[HSE06 on r2SCAN geometries] amorphous gallium zinc oxide with an atomic Ga:Zn ratio of 5:1, O atom (bonded to 3 Ga; 3.06 Å from the defect) at an O vacancy with one H 2.4 Å away (charge -1; as H on metal; the missing O was bonded to 2 Ga and 1 Zn; the metals nearest to the vacant site are Ga at 1.5 Å, Zn at 1.7 Å, Ga at 2.1 Å, Ga at 2.6 Å and Ga at 2.9 Å) (remark: such values missed their lab check; a learned potential made the glass; metals trap two of the electrons): ¹⁷O quadrupole coupling constant (C_Q) = 5.78 MHz
[r²SCAN] amorphous In-Ga-Zn oxide (In:Ga:Zn = 2:3:1), O atom (bonded to 1 In, 1 Ga and 2 Zn at 1.91 to 2.20 Å), defect-free, quenched sample 3 (remark: such values missed their lab check; a learned potential made the glass): ¹⁷O quadrupole coupling constant (C_Q) = 2.32 MHz, asymmetry η_Q of the quadrupole coupling tensor = 0.37
[r²SCAN] amorphous indium zinc oxide with an atomic In:Zn ratio of 1:2, O atom (bonded to 2 In and 2 Zn; 2.93 Å from the defect) at an O vacancy (charge +2; the missing O was bonded to 2 In and 2 Zn; nearest metals Zn at 2.2 Å, In at 2.5 Å, In at 2.6 Å, Zn at 2.7 Å and Zn at 3.1 Å) (remark: such values missed their lab check; a learned potential made the glass): ¹⁷O quadrupole coupling constant (C_Q) = 1.78 MHz, asymmetry η_Q of the quadrupole coupling tensor = 0.53